First-principles data

Calculations on SrCd(SeCN)4 (P-1) with r2SCAN meta-GGA (remark: without LO-TO splitting) yield a highest zone-center phonon of 2158 cm⁻¹.
With r2SCAN meta-GGA, we obtain for NaRbSiO$_{3}$ (P2$_{1}$) (remark: without LO-TO splitting) a highest zone-center phonon of 1038 cm⁻¹.